Computed values

When an In atom (neighbours O at 2.10, 2.10, 2.11 and 2.15 Å; H at 1.85 Å; nearest metal Zn at 3.25 Å; 1.85 Å from the defect) at interstitial H (charge -1; as H on metal; nearest metals In at 1.9 Å, In at 2.1 Å, Ga at 3.1 Å, Zn at 3.3 Å and Zn at 3.5 Å) in amorphous InGaZnO4 of low density (5.24 g/cm³) is calculated with HSE06 on r2SCAN geometries (remark: such values missed their lab check, which had only other elements; a learned potential made the glass; usually not the lowest form at this charge), the ¹¹⁵In nuclear quadrupole coupling constant (C_Q) is 209 MHz and the asymmetry ηQ of the quadrupole coupling tensor is 0.28.